Calculated properties

Within HSE06 ΔSCF on r²SCAN geometries, an O atom (of a hydroxyl; neighbours Zn at 1.91 Å (which has 4 O), Zn at 2.05 Å (5 O); H at 0.966 Å; 0.97 Å from the defect) at interstitial H (charge -1; as a hydroxyl; nearest metals Zn at 2.5 Å, Zn at 2.6 Å, Ga at 2.9 Å, In at 3.4 Å and Ga at 3.5 Å) in amorphous In-Ga-Zn oxide (In:Ga:Zn = 1:1:2) (remark: a learned potential made the glass; metals trap two of the electrons, and in HSE06 such forms are almost never as stable as charge +1; without the cell's charged background, about 0.2 eV higher per unit of positive charge) is found to have a core-level O 1s binding-energy shift (relative to its element's mean in the defect-free film) of 1.37 eV.